Simulation summary

r²SCAN+rVV10 run on tetragonal Co2Ga2Yb [I4/mmm, #139], (001) biaxial strain, ε = -3% finished: energy relative to the unstrained cell = 10.24 meV/atom, mean in-plane stress, positive in tension = -3.431 GPa
HSE06+D3(BJ) run on monoclinic C6H6S6 [P21/c, #14] (remark: doubtful: it includes the strain energy of another functional's geometry) finished: formation energy = 0.04 eV per atom
r²SCAN-L run on orthorhombic AgCo7 [Fmm2, #42], (001) biaxial strain, ε = +3% finished: net magnetic moment = 1.49 μB per atom
PBEsol run on Cr3Ge [Fm-3m], +1% biaxial strain in the (111) plane, other dimensions held finished: mean distance to the nearest neighbour = 2.490 Å, shortest distance from Ge to its first shell of neighbours = 2.496 Å, longest distance from Ge to its first shell of neighbours = 2.513 Å
r2SCAN run on hexagonal BaNiO3 [P63mc, #186], (10-10) biaxial strain, ε = +1% (remark: doubtful) finished: energy relative to the unstrained cell = 1.554 meV/atom, mean in-plane stress, positive in tension = 2.151 GPa
HSE06 run on L12 Fe3Ge finished: calculated band gap = 0.00 eV
PBEsol run on trigonal BaHfO8V2 [P-3m1, #164] finished: elastic constant C33 = 99.39 GPa, elastic constant C44 = 25.35 GPa, Poisson's ratio (Hill average) = 0.323, longitudinal speed of sound in a polycrystal = 4.834 km/s, transverse speed of sound in a polycrystal = 2.474 km/s, elastic Debye temperature = 325.4 K
WC run on tetragonal CaHgSi2Zn [I-4m2, #119] finished: density of states within about 0.2 eV of the Fermi level = 0.192 states/eV per atom